Calculated properties

r²SCAN run on Σ3 (112)[1-10] symmetric tilt grain boundary in diamond-cubic Si (remark: from thin grains and few k-points, so it can be tenths of an eV off; a lower structure may exist; the cell has a built-in field) finished: calculated band gap = 1.13 eV
r²SCAN run on AlN [No. 186], mode I cleavage on (10-10), wurtzite phase, interplanar distance 1.79 Å at the cut, each surface terminated by Al and N (remark: on a k-mesh that may miss the band edges) finished: calculated Eg with the two halves rigidly pulled apart by 1.4 Å = 2.64 eV, calculated Eg with the two halves rigidly pulled apart by 1.9 Å = 2.12 eV, calculated Eg with the two halves rigidly pulled apart by 2.6 Å = 1.80 eV, calculated Eg with the two halves rigidly pulled apart by 3.6 Å = 1.69 eV
HSE06 on r²SCAN geometries run on Ge [No. 227], ordered Mg-for-Ge substitution (1 per 16 Ge sites), neutral Ge15Mg supercell, space group F-43m, (111)[11-2] shear, all other stress components relaxed (remark: on a coarse k-mesh that may miss the band edges) finished: HOMO–LUMO gap at the maximum r2SCAN stress (zero if the dopant introduces carriers) = 0.00 eV